Calculated properties

the reactant complex of the gas-phase ligand exchange Rh(CH2CHCH2)3 + Al(N(CH3)2)3 → Rh(CH2CHCH2)2(N(CH3)2) + Al(CH2CHCH2)(N(CH3)2)2, singlet by PW6B95-D3(BJ)//ωB97X-D3(BJ) (remark: not checked against measurements) => enthalpy minus the summed enthalpies of the isolated reactants, all at 298 K -35.3 kJ mol⁻¹